Task: estimate the PET-MAD-S 1.6 (machine-learned potential) result for a sheet of NbSn3S8 (remark: doubtful: the cell and its end members may not have kept one structure).
Answer: E_mix (reference: SnS2 and NbS2 sheets of the same type) 35.27 meV/atom

Q: What does DFT (PBE) give for a freestanding sheet of Nb3SnS8 (remark: doubtful: the cell and its end members may not have kept one structure)?
A: The E_mix (reference: SnS2 and NbS2 sheets of the same type) is 63.71 meV/atom.